Sr₂InAuN₂ (P4mm, #99) by SevenNet-0 (machine-learned potential) => mixing enthalpy with respect to P4/nmm SrInN and P4/nmm SrAuN -92.89 meV per atom
Sr4InAu3N4 (I4mm) by rMS-RPBEl (remark: doubtful: it includes the strain energy of another functional's geometry) => mixing enthalpy with respect to P4/nmm SrInN and P4/nmm SrAuN -16.10 meV per atom